At the LAK level, cubic Hf (space group Fm-3m) shows a density of states within about 0.2 eV of the Fermi level of 1.202 states/eV per atom, a mean Fermi velocity of 4.535 10⁵ m/s, a Drude plasma energy (mean over directions) of 5.489 eV and a resistivity times mean free path, ρλ (mean over directions) of 8.294 10⁻¹⁶ Ω m².
At the GGA-PBEsol level, trigonal PdTe₂ (space group P-3m1) (at a pressure of 3 GPa) shows a density of states within about 0.2 eV of the Fermi level of 0.480 states/eV per atom.
At the GGA-PBE level, cubic NbFeCaSrO₆ (space group F-43m) (remark: doubtful: the run may have ended in a false, metastable or unconverged electronic or spin state) shows a density of states within about 0.2 eV of the Fermi level of 0.499 states/eV per atom, a spin polarisation near the Fermi level of -32.26 % and a largest spin moment on one atom of 2.446 μB.
According to GGA-PBEsol, tetragonal Pd₂LaGe₂ (space group I4/mmm) has a density of states within about 0.2 eV of the Fermi level of 0.561 states/eV per atom.
According to DFT-LDA, CuO2 (space group Cmcm) (at 20 GPa) has a density of states within about 0.2 eV of the Fermi level of 0.737 states/eV per atom.
According to r²SCAN, C15 Ir₂Y ((001) plane strained biaxially by -1%) has a density of states within about 0.2 eV of the Fermi level of 0.558 states/eV per atom, an energy relative to the unstrained cell of 3.489 meV/atom and a mean in-plane stress, positive in tension of -3.115 GPa.
At the AM05 level, rhombohedral TiOF (space group R-3m) ((0001) plane strained biaxially by +1%) shows a density of states within about 0.2 eV of the Fermi level of 0.747 states/eV per atom, a spin polarisation near the Fermi level of 89.55 % and a largest spin moment on one atom of 0.911 μB.
At the GGA-PBE level, TmSc (space group P-6m2) shows a density of states within about 0.2 eV of the Fermi level of 3.790 states/eV per atom, a mean Fermi velocity of 0.743 10⁵ m/s, a spin polarisation near the Fermi level of -68.16 % and a largest spin moment on one atom of 1.209 μB.